{"compound": "RuBi2O6", "space_group": "C2/c, monoclinic", "method": "r²SCAN", "enthalpy of formation [eV atom⁻¹]": -1.16}
{"compound": "Au2SbSe3", "space_group": "P-1", "method": "r2SCAN+rVV10", "enthalpy of formation [eV atom⁻¹]": -0.12}
{"compound": "LiSi2N3", "space_group": "Cmc21, orthorhombic", "method": "HSE", "enthalpy of formation [eV atom⁻¹]": -1.23}
{"compound": "AlIn5Nb", "space_group": "P4/mbm, tetragonal", "method": "r²SCAN", "enthalpy of formation [eV atom⁻¹]": 0.06}
{"compound": "Nb2ZnMg2Li4S9", "space_group": "C2/m, monoclinic", "method": "r²SCAN", "enthalpy of formation [eV atom⁻¹]": -1.27}
{"compound": "Mn2Y2O5", "space_group": "P-4m2, tetragonal", "method": "r2SCAN+U", "enthalpy of formation [eV atom⁻¹]": -2.90}
{"compound": "Cs5PtAu3", "space_group": "P63/mmc", "method": "r²SCAN", "enthalpy of formation [eV atom⁻¹]": -0.25}
{"compound": "Sn2InCuSiN4", "space_group": "P21/c, monoclinic", "method": "r2SCAN+rVV10", "enthalpy of formation [eV atom⁻¹]": -0.29}